r2SCAN with HSE06 band edges gives Co on Mg's site in Ag2MgGeO4 in I-4 (remark: further charges may be stable) a zero phonon line (hole capture at charge 0) of 1.40 eV, a relaxation energy (hole capture at charge 0) of 0.46 eV, a mean phonon energy (hole capture at charge 0) of 69 meV, a lower bound on the Huang Rhys factor (hole capture at charge 0) of 6.7, a classical barrier to nonradiative capture (hole capture at charge 0) of 0.48 eV and an emission peak if radiative (hole capture at charge 0) of 0.94 eV.
r2SCAN with HSE06 band edges gives N on O's site in Bi10O12(SeO4)3 in C2 (site 4c at 0.17 0.74 0.97) a zero phonon line (electron capture at charge 0) of 2.68 eV, a relaxation energy (electron capture at charge 0) of 0.77 eV, a mean phonon energy (electron capture at charge 0) of 58 meV, a lower bound on the Huang Rhys factor (electron capture at charge 0) of 13.2, a classical barrier to nonradiative capture (electron capture at charge 0) of 1.19 eV and an emission peak if radiative (electron capture at charge 0) of 1.91 eV.